{"compound": "CaTi2Ir2", "space_group": "I4/mmm", "method": "OFR2", "density of states within about 0.4 eV of the Fermi level [states/eV per atom]": 0.723}
{"compound": "PdNi3 intermetallic", "space_group": "R-3m", "system": "(10-10) surface plane, 3.7-Å-thick slab", "method": "PET-OMat-S (machine-learned potential)", "surface energy [J/m²]": 1.93}
{"compound": "Zr2SnWS6Se2", "space_group": "Cm", "method": "r²SCAN+rVV10", "mean distance from Sn to its 6 nearest neighbours [Å]": 2.627, "mean distance from W to its 6 nearest neighbours [Å]": 2.452}
{"compound": "La2Rh3Zn", "space_group": "R-3m", "system": "neutral Zn-on-Rh antisite, 24-atom cell", "method": "HSE", "density of states within about 0.4 eV of the Fermi level [states/eV per atom]": 0.342}
{"compound": "tetragonal zircon bismuth vanadate", "space_group": "I4_1/amd", "system": "substitutional Nb on the vanadium site, 1/6 substitution", "method": "B1WC", "calculated widest gap near the Fermi level [eV]": 3.443, "calculated gap between filled and empty levels [eV]": 3.443}
{"compound": "rubidium lanthanum chloride (Rb3LaCl6)", "space_group": "C2/m", "system": "(010) surface plane, 8.0-Å-thick slab", "method": "r²SCAN+D3(BJ)-ATM+SOC", "remark": "doubtful: it includes the strain energy of another functional's geometry", "surface energy [J/m²]": 0.17}
{"compound": "Y5Sc3As4P4", "space_group": "C2/m", "method": "r²SCAN", "bulk modulus [GPa]": 88}
{"compound": "GdSn2 intermetallic", "space_group": "Cmcm", "system": "(010) surface plane, 8.1-Å-thick slab", "method": "PBEsol+U+SOC", "density of states within about 0.2 eV of the Fermi level [states/eV per atom]": 0.650, "largest spin moment on one atom [μB]": 6.908, "largest orbital moment on one atom, in size [μB]": 0.007}
{"compound": "beryllium zinc sulfide (BeZn3S4)", "space_group": "I-42m", "system": "(100) surface plane, 13.1-Å-thick slab", "method": "GGA-PBEsol", "surface energy [J/m²]": 1.43}
{"compound": "vanadium zinc nitride (V2ZnN)", "space_group": "P6_3/mmc", "system": "(10-10) surface plane, 9.9-Å-thick slab", "method": "r²SCAN", "mean distance to the nearest neighbour [Å]": 2.103, "distance between the film's outermost nuclei [Å]": 8.594, "shortest distance between two atoms [Å]": 1.923}
{"compound": "Sc2S3 (scandium(III) sulfide)", "space_group": "C2/c", "system": "(010) surface plane, 10.8-Å-thick slab", "method": "r²SCAN+D3(BJ)", "electron affinity [eV]": 4.13}
{"compound": "SrRh6SiAs3", "space_group": "P-6m2", "system": "neutral Si-on-As antisite defect, 33-site supercell", "method": "r²SCAN", "mean outward shift of the defect site's first shell of neighbours [Å]": -0.036, "largest shift of a host atom [Å]": 0.044}
{"compound": "wolframite-type scandium tantalate", "method": "GW (G₀W₀@r²SCAN)", "calculated widest gap near the Fermi level [eV]": 6.073, "calculated gap between filled and empty levels [eV]": 6.073}
{"compound": "potassium nickel iridium chloride (KNiIrCl6)", "space_group": "P312", "system": "neutral Cl vacancy, 27-site supercell", "method": "GGA-PBEsol", "net spin moment of the cell [μB]": 5, "largest spin moment on one atom [μB]": 1.399}
{"compound": "barium calcium tin telluride (Ba2CaSnTe4)", "space_group": "P2/m", "system": "neutral Ca vacancy, 32-site supercell", "method": "DD-r²SCANH", "calculated widest gap near the Fermi level [eV]": 2.175}
{"compound": "HfCoGe", "space_group": "Pnma", "system": "(001) surface, 3.6 Å film", "method": "DFT-LDA", "remark": "doubtful: it includes the strain energy of another functional's geometry", "surface energy [J/m²]": 2.51}